Computed values

tetragonal AgMg2Pt9 [P4/mmm] by r2SCAN (remark: metallic, and in good metals electrons carry most of the heat) -> bulk over shear modulus 2.88, longitudinal sound speed 4.22 km/s, transverse sound speed 2.06 km/s, mean sound speed 2.31 km/s, Debye temperature 277 K, minimum lattice thermal conductivity 0.75 W/(m K)